Computed values

[B2GP-PLYP-D3(BJ)//ωB97X-D3(BJ)] gaseous LuCl2, name: lutetium dichloride (remark: not checked against measurements): vertical ionization energy = 7.12 eV, adiabatic ionization energy = 7.01 eV, vertical electron affinity = 1.53 eV, adiabatic electron affinity = 1.72 eV, anion vertical detachment energy = 1.80 eV
[ωB97M-V//ωB97X-D3(BJ)] gaseous IrCp(C2H4), name: (cyclopentadienyl)(ethylene)iridium (remark: not checked against measurements): vertical ionization energy = 7.13 eV, adiabatic ionization energy = 6.80 eV, vertical electron affinity = 0.59 eV, adiabatic electron affinity = 0.92 eV, anion vertical detachment energy = 1.09 eV